## KLaBr4 in P4/mmm
BEEF-vdW results
elastic stiffness c33: 34.08 GPa
elastic stiffness c44: 5.13 GPa
νH: 0.316
longitudinal wave velocity of the polycrystalline aggregate: 3.068 km s⁻¹
shear sound speed (polycrystalline): 1.592 km s⁻¹
θD from the mean sound velocity: 160.8 K

## tetragonal Ru4Ni5 in I4/mmm, on the lattice of Fe4Ni5
r²SCAN results
elastic stiffness c33: 537.6 GPa
elastic stiffness c44: 216.8 GPa
νH: 0.314
longitudinal wave velocity of the polycrystalline aggregate: 7.011 km s⁻¹
shear sound speed (polycrystalline): 3.654 km s⁻¹
θD from the mean sound velocity: 544.5 K

## rhombohedral Nb3Mo3SiGe in R3
r²SCAN results
elastic stiffness c33: 363.1 GPa
elastic stiffness c44: 130.3 GPa
νH: 0.271
longitudinal wave velocity of the polycrystalline aggregate: 6.592 km s⁻¹
shear sound speed (polycrystalline): 3.693 km s⁻¹
θD from the mean sound velocity: 488.5 K

## trigonal SrTlO6Br in P312
optB88-vdW results
elastic stiffness c33: 86.36 GPa
elastic stiffness c44: 30.64 GPa
νH: 0.340
longitudinal wave velocity of the polycrystalline aggregate: 4.492 km s⁻¹
shear sound speed (polycrystalline): 2.211 km s⁻¹
θD from the mean sound velocity: 298.0 K